RPBE//r2SCAN+rVV10 predicts that the etch step (*Si)(*SiH)SiF2 + HF(g) + NH3(g) → (*SiH)SiF3 + *SiH + NH3(g) (HF breaking the Si-Si back bond, with NH3 as the proton's relay; once the site has reacted with 1 HF) on Si(110) with a monolayer of H (one on each outermost Si atom) (cell area 1.25 nm²) (remark: not checked against measurements) has a simultaneous adsorption energy of both reactant molecules (below zero when bound) of -0.48 eV, a reaction energy from separated reactants to separated products of -1.86 eV, a reaction energy before product desorption (relative to isolated reactants) of -1.60 eV and a desorption energy E_des of the volatile product of -0.25 eV.
HSE06-D3(BJ)//r2SCAN+rVV10 with a ωB97M-V cluster correction predicts that the etch step (*O)SiF3 + HF(g) + H2O(g) → *OH + H2O(g) + SiF4(g) (HF breaking the last Si-O back bond, with H2O as the proton's relay; once the site has reacted with 2 HF) on non-crystalline SiO2 with free OH at an areal density of 1.4 nm⁻² (scission of the 1.59 Å bond at the Si with starting bonds Si-F 1.56, 1.57, 1.58 Å and Si-O 1.59 Å, in-plane cell area 1.45 nm²) (remark: not checked against measurements; a lower adsorbed state, with the proton already passed, may exist; one patch of a glass that a learned potential made; one site of one small amorphous model; the surface is metastable, as it has a lower form) has a simultaneous adsorption energy of both reactant molecules (below zero when bound) of -1.63 eV.